With DFT (r2SCAN), we obtain for 77.3SiO2–11.7B2O3–6.1P2O5–4.9La2O3 glass (mol%) (remark: a learned potential made the glass) an εs of 4.85. With DFT (r2SCAN), we obtain for Sb19As9Se72 glass (remark: a learned potential made the glass) an εs of 19.6. With DFT (r2SCAN), we obtain for Ge44Si21Te23Se12 glass (remark: a learned potential made the glass) an εs of 18.2. With DFT (r2SCAN), we obtain for 60.1TiO2–15.3Ta2O5–17.2ZrO2–7.4Nb2O5 glass (mol%) (remark: a learned potential made the glass) an εs of 26.7. Calculations on amorphous Zr78Ti15Si7 oxide with DFT (r2SCAN) (remark: a learned potential made the glass) yield an εs of 21.8. Calculations on 59HfO2–30SiO2–11ZrO2 glass (mol%) with DFT (r2SCAN) (remark: a learned potential made the glass) yield an εs of 12.5. With DFT (r2SCAN), we obtain for 54.3In2O3–36.2Ga2O3–9.5SiO2 glass (mol%) (remark: a learned potential made the glass) an εs of 14.5. Calculations on amorphous La88Nb12 oxide with DFT (r2SCAN) (remark: a learned potential made the glass) yield an εs of 26.7. With DFT (r2SCAN), we obtain for amorphous Si58La28Zr14 oxynitride with 7% N (remark: a learned potential made the glass) an εs of 12.7. Calculations on amorphous Si50P28Al22 oxide with DFT (r2SCAN) (remark: a learned potential made the glass) yield an εs of 4.12. Calculations on 60.6HfO2–14.3La2O3–13.7ZrO2–11.4SiO2 glass (mol%) with DFT (r2SCAN) (remark: a learned potential made the glass) yield an εs of 20.0. With DFT (r2SCAN), we obtain for amorphous In42Sn24Ge22Zn12 oxide (remark: a learned potential made the glass) an εs of 13.2. With DFT (r2SCAN), we obtain for amorphous Hf53Lu47 oxide (remark: a learned potential made the glass) an εs of 17.0. Calculations on 42.9B2O3–42.9SiO2–14.3ZrO2 glass (mol%) with DFT (r2SCAN) (remark: a learned potential made the glass) yield an εs of 4.53. Calculations on amorphous Ge44Nb32Si24 oxide with DFT (r2SCAN) (remark: a learned potential made the glass) yield an εs of 7.93. Calculations on amorphous Ge50Ta50 oxide with DFT (r2SCAN) (remark: a learned potential made the glass) yield an εs of 11.5.